First-principles data

Task: estimate the r2SCAN result for In3Lu (space group Pm-3m) (remark: doubtful).
Answer: Fermi velocity averaged over the Fermi surface 7.319 10⁵ m/s

Task: estimate the PBEsol result for ZrTiN2 (space group R-3m).
Answer: near-Fermi-level density of states (DOS, window half-width ≈ 0.4 eV) 0.361 states/eV per atom

Task: estimate the PBEsol result for a titanium(110) slab (space group Fm-3m) (7.2 Å slab).
Answer: mean nearest-neighbour (NN) spacing 2.774 Å, film thickness (nucleus to nucleus) 5.505 Å and closest atom–atom distance 2.753 Å

Task: estimate the r2SCAN result for the (010) surface of SnIn (space group C2/m) (10.1 Å film).
Answer: surface formation energy 0.36 J/m²